Calculated properties

Ba2BN2F (Pnma); r2SCAN meta-GGA; volumetric mass density 4.71 g/cm^3; energy above the convex hull of competing phases -1 meV/atom; cohesive energy of the solid 5.42 eV atom⁻¹